{"compound": "Al(CH3)3 adsorbed on Al-terminated RuAl(100) precovered with 13.0 F per nm²", "system": "in-plane cell area 1.07 nm²", "method": "r²SCAN+rVV10//rev-vdW-DF2", "remark": "the same calculation in rev-vdW-DF2 missed its lab check on clean surfaces; the surface itself rearranges; the layer rearranges into a higher form than its reference, and a lower one may exist; it binds differently on the clean surface", "weakening of adsorption relative to the clean surface (positive if weaker) [eV]": 0.37}